* amorphous InGaZnO4 (cooled at 3 K/ps), Zn atom (bonded to 4 O and 1 H; to 4 O without the defect; 2.12 Å from the defect) at interstitial H (charge -1; as H on metal; nearest metals Zn at 1.8 Å, In at 2.0 Å, Zn at 2.1 Å, Ga at 3.1 Å and Ga at 3.4 Å): r2SCAN (remark: not checked against measurements; a learned potential made the glass; usually not the lowest form at this charge; includes a lasting rearrangement of the glass; without the cell's charged background, about 0.2 eV higher per unit of positive charge; with the core hole its sign may differ) initial-state contribution to the Zn 1s binding energy shift from the average over Zn atoms in the defect-free film 0.19 eV, initial-state Zn 1s core-level binding energy shift relative to the same atom in the defect-free structure -0.12 eV